Calculated properties

crystal  space group  theory  remark  formation energy [eV per atom]
MgMnNi2N  No. 123  RPA@PBEsol  doubtful: it includes the strain energy of another functional's geometry  -0.14
Ag2SnSbTe4  No. 10  r2SCAN+rVV10  doubtful: it includes the strain energy of another functional's geometry  -0.16
In5Sb3As2  No. 5  SG4  -  -0.06
HfTiGa4Al6  No. 121  r2SCAN meta-GGA  -  -0.23
Ti2Au2AlGa  P-4m2  RPA@r2SCAN  -  -0.40
RuIrCo  No. 156  optB88-vdW  doubtful: it includes the strain energy of another functional's geometry  0.04
NiZn2Cu5  No. 47  r2SCAN meta-GGA  -  -0.05
LiTaPtZn  No. 216  r2SCAN meta-GGA  -  -0.49
C13H6Se12  P-1  vdW-DF-cx  doubtful: it includes the strain energy of another functional's geometry  0.44
Y2Zr2Se7  C2/m  optPBE-vdW  doubtful: it includes the strain energy of another functional's geometry  -1.46
Sc2Zn  No. 139  r2SCAN meta-GGA  -  -0.25
ScCoC2  No. 129  HSE06 hybrid DFT  doubtful: it includes the strain energy of another functional's geometry  -0.23
MnCo3  P63/mmc  AM05  doubtful: it includes the strain energy of another functional's geometry  0.04
InBAs2  No. 160  BEEF-vdW  -  0.27
Ge2Al2S5  No. 164  OFR2  doubtful: it includes the strain energy of another functional's geometry  -0.68
SbSeO  No. 139  r2SCAN meta-GGA  -  -0.71